First-principles data

gas-phase dissociation GeH2(NMe2) → GeH(NMe2) + H by B2GP-PLYP-D3(BJ)//ωB97X-D3(BJ) (remark: not checked against measurements) => bond dissociation energy at 0 K 1.62 eV
amorphous Si₃N₄ surface terminated with 4.3 NH₂ and 4.3 NH per nm², etch step (*N)3Si(NH2) + HF(g) → (*N)3SiF + NH3(g) (HF replacing NH2, with a neighbouring group of the surface as the proton's relay), at the Si that starts bonded to N at 1.73, N at 1.73, N at 1.79 and N at 1.79 Å, whose 1.73 Å bond breaks, 1.16 nm² cell by HSE06-D3(BJ)//r2SCAN+rVV10 (remark: its edge-sharing tetrahedra may be unusually reactive; one patch of a glass that a learned potential made; one site of one small amorphous model; the surface is metastable, as it has a lower form) => theoretical thin-slab band gap including surface states after the reaction step and removal of any gaseous product 4.73 eV, vacuum-aligned highest occupied level of the product slab, free of gaseous products -5.72 eV, lowest unoccupied energy level of the slab relative to vacuum after the reaction step and removal of any gaseous product -0.99 eV
bare amorphous InGaZnO4, C atom (bonded to 2 H, C and S) of intact adsorbed EtSH, coverage 0.86 per nm² by PBEsol ΔSCF on r2SCAN+rVV10 geometries (remark: not checked against measurements; one small patch, and a learned potential made the glass; at best metastable, as a reacted form is lower) => core-level C 1s binding-energy shift (relative to C bonded to 2 H, C and S in gaseous EtSH) -0.34 eV
polar orthorhombic (Pca21) HfO2 with Pb on 6.25% of the cation sites and compensating vacancies on 3.12% of the O sites, stress-free, one quasi-random Hf30Pb2O62 cell by PBEsol (remark: not checked against measurements) => mean optical dielectric constant 5.30
magnesium monoxide (Fm3̄m, No. 225), substitutional Ag on the Mg site (Ag_Mg), charge -1 by HSE06 (partly with r2SCAN force constants) + T-matrix (remark: not checked against measurements; the defect's scattering is probably a little low; a weak resonance can come from the cell's size) => phonon frequency at the scattering resonance 3.3 THz
gaseous BiH2I by PBE0-D3(BJ) => molecular dipole moment 2.82 D, orbital energy of the HOMO -7.18 eV, theoretical ε_LUMO − ε_HOMO 4.98 eV, ZPE correction to the electronic energy 33.8 kJ mol⁻¹, standard molar entropy S°_m(298 K) 307 J/(mol K), ω of the strongest IR band (harmonic) 1826 cm-1
SiCl4 adsorbed on fluorinated monoclinic ZrO2(-111), with 18.0 F per nm², coverage 0.75 per nm², intact by RPBE-D3//r2SCAN+rVV10 (remark: not checked against measurements; the surface is metastable, as it has a lower form) => adsorption energy (negative if bound) -0.37 eV
corundum (aluminum(III) oxide), C–Mg complex (C_Al–Mg_Al), charge 0, atom: C with 3 O at 1.28 to 1.32 Å, part of the defect by r2SCAN ΔSCF (remark: such values missed their lab check) => C 1s initial-state CLS vs. C_Al (q = +1) -0.49 eV
H-covered Si(001)-(2×1) with rebonded SB step edges, apart from the reacting sites, reaction SiH3CH3(g) → SiH2CH3* + H* (dissociative adsorption; SiH2CH3 goes to the Ge atom and H to the Si atom) at two neighbouring rebonded atoms at a step's foot (bare Si and bare Ge), 4.73 nm² cell by HSE06-D3(BJ)//r2SCAN+rVV10 (remark: not checked against measurements) => adsorption energy prior to reaction, negative for binding -0.68 eV, reaction energy relative to the separated reactants -2.49 eV
P21/c HfO₂ co-doped with 12.5% Al and 6.25% Ti on the cation sublattice, charge-compensated by vacancies on 3.12% of O sites, stress-free, one quasi-random Hf26Al4Ti2O62 cell by LDA (remark: not checked against measurements; the polar phase is strongly distorted) => energy relative to the polar orthorhombic Pca2_1 phase -64.4 meV per formula unit
clean Cu(111) surface, reaction Ru(dmbd)(CO)3 → Ru(CO)3* + dmbd* (Ru(dmbd)(CO)3 = tricarbonyl(2,3-dimethylbutadiene)ruthenium) at a full inhibitor layer of pyridine (bound by pyridine → C5H4N* + ½ H2; 4.7 per nm²), 1.48 nm² cell by rev-vdW-DF2//r2SCAN+rVV10 (remark: not checked against measurements; a surface atom is drawn up, over an unknown barrier; from a constrained structure, not a true saddle) => ETS − E(separated reactants) 3.06 eV, surface reaction barrier starting from the adsorbed state 3.51 eV
ferroelectric o-phase (Pca21) Hf₀.₅Zr₀.₅O₂ (001) layer between two grounded W (110) contacts, 8 cation planes thick, ordered alloy, bcc W strained to fit the film, abrupt single-domain model, polarization counted from cubic fluorite, with 1/2 O added and 1/2 H added for each outermost cation at its top interface, polarized toward the top interface by PBEsol with a finer k-mesh on r2SCAN+rVV10 geometries (remark: not checked against measurements; includes any change in the interface's reconstruction) => energy change from the stoichiometric interface (relative to O2 and H2 at 0 K, uncorrected) -4.33 eV per OH added
adsorbate-free monoclinic WO₃(001) surface, ordered monolayer of the thiol C12H26S (R-SH → RS* + H*, R = dodecyl, H* on a surface anion) by rev-vdW-DF2 (remark: not checked against measurements; a small difference, which magnifies errors; at one density or more, protons moved, so the layer isn't quite the equation's product) => ΔE per added molecule (1.84 → 3.69 molecules/nm², ΔE < 0 favorable) -1.9 eV
aqueous HO₂⁻ etch step that breaks the Si-O bond of the SiO₂ model cluster Si(OH)₃-OSiH₃ but not the etchant's O-O bond, 3 further explicit waters, etchant at 1 mol/L, associative path by ωB97M-V/C-PCM//B3LYP-D4 (remark: this method missed its lab check; the change with temperature is unreliable) => lg(k/s⁻¹) per bond from Eyring theory at 80 °C and c(etchant) = 1 mol/L 3.8
a-SiO₂ with OH coverage of 4.1 nm⁻², O atom (in ClHHfO; bonded to H and Hf) of the adsorbed product of the step (O)2HfCl2* + H2O → (O)2HfCl(OH)* + HCl (earlier: HfCl4 binds at O-H and loses Cl as HCl, then the grafted group loses Cl as HCl to another O-H), coverage 0.69 per nm² by PBEsol ΔSCF on r2SCAN+rVV10 geometries (remark: not checked against measurements; one small patch, and a learned potential made the glass; the surface is metastable, as it has a lower form; the product may have lower forms) => O 1s chemical shift referenced to the oxygen atom bonded to 2 H in the free H₂O molecule -1.96 eV
Ti(HBr)(NH)Br₃* → Ti(NH)Br₃* + HBr* on N/Ti-terminated TiN(100) by rev-vdW-DF2 (remark: this method missed its lab check; freeing the products takes more than this barrier; a reactant or product has no intact minimum) => reaction barrier measured from the adsorbed reactant 0.09 eV
GaAs(100)-(2×2), ending in As dimers with one H each, etch step *AsH + HF(g) → F (on 2 Ga) + *AsH-H (HF splitting its H-F bond), 1.28 nm² cell by r2SCAN+rVV10 (remark: not checked against measurements) => E(TS) − E(adsorbed state) 0.87 eV, transition-state energy vs. reactants at infinite separation 0.55 eV, reverse activation energy 0.80 eV
niobium(III) nitride (Fm3̄m, No. 225), in shear on (111) along [11-2], other stresses relaxed by r²SCAN (remark: in r2SCAN the structure is unstable, or nearly so, even before it's strained) => Cauchy shear stress τ under 1.4% shear deformation 1.87 GPa, Cauchy shear stress τ under 3.5% shear deformation 4.90 GPa, Cauchy shear stress τ under 7% shear deformation 9.05 GPa, Cauchy shear stress τ under 8.8% shear deformation 10.6 GPa, Cauchy shear stress τ under 9.4% shear deformation 10.7 GPa, Cauchy shear stress τ under 10.5% shear deformation 10.3 GPa
Ti(CH3NCH2)(N(CH3)2)3 adsorbed on Al-terminated Al3Ti(110) by rev-vdW-DF2 (remark: this method missed its lab check) => reaction energy to form it from solid titanium and gaseous CH₄, NH₃ and H₂ 4.54 eV
SiH₃CH₂CHCH₂* → CH₂CHCH₂* + SiH₃* on Si-terminated PtSi(011) (b < a < c) by harmonic transition-state theory on RPBE//rev-vdW-DF2 => log₁₀ of the forward rate constant kf (s⁻¹) at 200 °C 1.9, log₁₀ of the forward rate constant kf (s⁻¹) at 300 °C 3.9, log₁₀ of the forward rate constant kf (s⁻¹) at 400 °C 5.3, log10 of the backward rate constant in site⁻¹ s⁻¹ at 300 °C and unit coverages -0.8, log₁₀ of the surface reaction probability per collision from the gas phase at 300 °C -7.9
otherwise H-passivated Si(001)-(2×1) surface, band of the Ge-C stretch of CH3 bonded to Ge (one mode per cell) at the reacting site after the step SiH3CH3(g) → SiH3* + CH3* (at neighbouring atoms of two dimers in one row (bare Ge and bare Ge)), 2.4 nm² cell by PBEsol (remark: the product may have lower forms) => mean bond distance of the stretching bonds 1.966 Å
fourth transition state in the aqueous cleavage of the Si-O bond of Si(OSiH3)(OH)2-OSiH3 (a cluster model of SiO2) by NH3, 3 further explicit waters, etchant at 1 mol/L, associative path; at this point: Si-O breaks by ωB97M-V/SMD//B3LYP-D4 => Wiberg bond index of the Si–O bond to the leaving group 0.23, charge of the central Si in Knizia's intrinsic atomic orbital scheme 1.81 e, q_IAO(leaving O) -0.85 e
the aqueous cleavage of the Si-O bond of SiF3-OSi(OH)3 (a cluster model of SiO2) by F⁻ with NH4⁺, 3 further explicit waters, etchant at 1 mol/L, its parts already together, associative path by PBE0-D3(BJ)/SMD//B3LYP-D4 (remark: this method missed its lab check) => ΔG‡(25 °C, largest rise from reactants or any earlier minimum) 42.5 kJ mol⁻¹, log10 of the reaction rate per bond in 1/s from the Eyring equation at 25 °C with the preassociated etchant complex at 1 M 5.4
gas-phase dissociative electron attachment e⁻ + MoCp2F2 → MoCp2F + F⁻ by B2GP-PLYP-D3(BJ)//ωB97X-D3(BJ) (remark: not checked against measurements) => thermodynamic threshold (T = 0 K) 0.67 eV
SiH₄/Ti₅Si₃(0001) with mixed Si/Ti termination by RPBE//rev-vdW-DF2 (remark: the same calculation in rev-vdW-DF2 missed its lab check; its magnetic state may differ from rev-vdW-DF2's; the program warned about an electronic state) => adsorption energy E_ads (negative = bound) -1.66 eV
cubic boron nitride, O–O complex (O_N–O_N), in its lowest form at each charge by r²SCAN (remark: not checked against measurements) => lowest principal elastic dipole moment at charge 0 (positive sign: defect expands the lattice) -12.0 eV, second-largest principal component of the elastic dipole tensor for charge state 0 (positive if the defect expands the lattice) 2.4 eV, P1 in the 0 charge state (elastic dipole principal values ordered P1 ≥ P2 ≥ P3, positive for dilatation of the crystal) 40.2 eV
amorphous oxide with a metal composition of In:Ga:Zn = 3:1:2, O atom (bonded to 3 In and 1 Zn; 3.89 Å from the defect) at interstitial H (charge +1; as a hydroxyl; nearest metals Zn at 2.3 Å, Zn at 2.4 Å, In at 2.6 Å, In at 2.6 Å and In at 2.8 Å) by r²SCAN (remark: such values missed their lab check; a learned potential made the glass) => ¹⁷O quadrupole coupling C_Q (eQV_zz/h) -2.04 MHz, ηQ 0.21
an extra Rh atom in amorphous Ni50Ta50, relaxed from the largest voids, mean over sites by RPBE on r2SCAN geometries (remark: the same calculation in r2SCAN missed its lab check; a learned potential made the glass; other atoms move most in some hops; single hops understate the barrier to diffusion) => lowest single-hop migration barrier 1.53 eV
As(NH₂)₂⁺ → NH₂⁺ + As(NH₂) (gas phase) by ωB97M-V//ωB97X-D3(BJ) (remark: not checked against measurements; a ground state's spin is unsure) => dissociation energy at 0 K 7.63 eV
gaseous MoF3(NH2)⁺, doublet, cation of: amidotrifluoromolybdenum by ωB97X-D3(BJ) => Hirshfeld partial charge on molybdenum 1.22 e, Hirshfeld charge per F atom -0.14 e, Hirshfeld charge of the amido ligand 0.18 e, Hirshfeld atomic spin population of molybdenum 0.83, least positive Hirshfeld spin population of any fluorine atom 0.03, maximum Hirshfeld Nα − Nβ on one F atom 0.09
Ta₄Cl₁₆F₄(cr), molecular crystal, space group I-4, 1 formula unit per primitive cell by PBE0-D4//rev-vdW-DF2 (remark: the same calculation in rev-vdW-DF2 missed its lab check on differences between like compounds; melting and decomposition are ignored) => log10(p_vap/Pa) at 25 °C 0.1, log10(p_vap/Pa) at 50 °C 1.3, log10(p_vap/Pa) at 100 °C 3.1, log10(p_vap/Pa) at 150 °C 4.5, temperature at which the vapour pressure of the solid reaches 1 Torr 345 K
the gas-phase reaction PH2(tBu) + NH3 → PH2(NH2) + isobutane by r2SCAN-D4//PBE0-D3(BJ) (remark: not checked against measurements; the barrier from the reactants' complex may be much higher) => enthalpy of activation at 298 K (one step, relative to separated reactants) 265.8 kJ mol⁻¹